DFT results

Q: What does r²SCAN with semicore states give for an In atom (bonded to 5 O at 2.02 to 2.35 Å) in InGaZnO4 in the amorphous state (defect-free, quenched sample 2) (remark: such values missed their lab check, which had only other elements; a learned potential made the glass; the sign means little, as η is near 1)?
A: The ¹¹⁵In NMR quadrupolar coupling parameter C_Q is -332 MHz.

Task: estimate the PBE0-D3(BJ)//ωB97X-D3(BJ) result for the gas-phase ion-pair formation e⁻ + SbMe2(NHMe) → SbMe2⁻ + NHMe⁺ (rearranged) + e⁻ (remark: not checked against measurements).
Answer: 0 K thermochemical threshold energy 7.70 eV

Task: estimate the r2SCAN result for a Zn atom (bonded to 4 O; 3.26 Å from the defect) at an O vacancy holding one H (charge +1; as H on metal; the missing O was bonded to 2 In and 2 Zn; nearest metals Zn at 2.0 Å, Zn at 2.1 Å, In at 2.1 Å, In at 2.4 Å and Zn at 3.4 Å) in amorphous In-Zn-O with In:Zn = 1:2 (remark: not checked against measurements; a learned potential made the glass; without the cell's charged background, about 0.2 eV higher per unit of positive charge; with the core hole its sign may differ).
Answer: Zn 1s binding energy shift in the initial-state approximation, relative to the Zn mean in the pristine film -0.26 eV and Zn 1s BE shift (initial state only, same atom, defective minus pristine) 0.15 eV

Task: estimate the PBE0-D3(BJ)/SMD//B3LYP-D4 with 12 explicit outer waters result for the aqueous equilibrium [Ga(H2O)6]³⁺ + NH3 ⇌ [Ga(NH3)(H2O)5]³⁺ + H2O (remark: the same calculation in ωB97M-V/SMD missed its lab check; the method's mean absolute error on like measurements is 2.2 log units).
Answer: base-10 logarithm of the binding constant K at 25 °C 5.3

Task: estimate the a collision-limit estimate on r²SCAN-D4//PBE0-D3(BJ) result for the gas-phase reaction AgMe → Ag + Me (remark: not checked against measurements).
Answer: log10 k_∞ (s⁻¹), upper bound, 200 °C -3.3, log10 k_∞ (s⁻¹), upper bound, 300 °C 0.1 and log10 k_∞ (s⁻¹), upper bound, 400 °C 2.5

Task: estimate the r²SCAN+rVV10//rev-vdW-DF2 result for the dissociation of adsorbed BH2Cl into adsorbed BHCl and H on Mo(321) (remark: not checked against measurements).
Answer: surface reaction energy ΔE, each adsorbate in its own cell -0.34 eV

Q: What does LC-ωPBE-D3(BJ)/SMD//B3LYP-D4 give for the aqueous cleavage of the Ge-Ge bond of Ge(GeH3)(OH)2-GeH3 (a cluster model of germanium) by F⁻ with NH4⁺ (3 further explicit waters, etchant at 1 mol/L, its parts already together, associative path) (remark: this method missed its lab check; the change with temperature is unreliable; ωB97M-V's barriers for Ge and SiGe are far above those from measured etch rates)?
A: The lg(k/s⁻¹) per bond from Eyring theory at 80 °C and c(preassociated etchant) = 1 mol/L is -7.5.

Q: What does PBE0-D3(BJ)//ωB97X-D3(BJ) give for gaseous ZnFI (name: fluoroiodozinc)?
A: The IP_vert is 10.24 eV.

Q: What does r²SCAN+rVV10 give for the reaction PH3(g) → PH2* + H* (dissociative adsorption) at the two atoms of one dimer (bare Si and bare Si) on clean Si(001)-2×1 with a single Ge atom immediately beneath the site (2.36 nm² cell) (remark: not checked against measurements)?
A: The reactant adsorption energy (negative if bound) is -1.32 eV and the reaction energy relative to the separated reactants is -2.40 eV.

Q: What does r²SCAN with HSE06 band edges give for germanium at the magnesium position (GeMg) in MgO (Fm-3m, No. 225) (in the growth that favours it most, with chemical potentials relative to the elements of 0 eV for Ge and -2.91 eV for Mg) (remark: not checked against measurements)?
A: The defect formation energy ΔH_D,q (q = +2, E_F = E_V) is -5.01 eV, the defect formation energy ΔH_D,q (q = +1, E_F = E_V) is -0.66 eV, the defect formation energy ΔH_D,q (q = 0, E_F = E_V) is 3.02 eV and the E_form (E_F at midgap) is 1.53 eV.

Task: estimate the r²SCAN with semicore states result for the 81 O atoms in amorphous In-Zn-O with In:Zn = 1:3 (defect-free, quenched sample 1) (remark: such values missed their lab check; a learned potential made the glass).
Answer: ¹⁷O C_Q magnitude averaged over all sites 2.57 MHz, mean absolute value of C_Q (e²qQ/h) for ¹⁷O at the 7 sites bound to 3 metal centres 3.73 MHz and mean absolute value of C_Q (e²qQ/h) for ¹⁷O at the 73 sites bound to 4 metal centres 2.47 MHz

Task: estimate the r²SCAN+rVV10 result for the reaction O-H* + (O)2Zr(C5H5)(NMe2)* → (O)3Zr(C5H5)* + HNMe2 (later ligand exchange; following O-H* + ZrCp(NMe2)3 → O-Zr(C5H5)(NMe2)2* + HNMe2 and then O-H* + O-Zr(C5H5)(NMe2)2* → (O)2Zr(C5H5)(NMe2)* + HNMe2; the grafted Zr is bonded to three O of the surface) on hydroxylated monoclinic ZrO2(-111) with 4.5 bridging OH/nm² (1.33 nm² cell).
Answer: ZPE correction to E_a -0.11 eV and ΔE_ZPE of the reaction, with the products at infinite separation -0.02 eV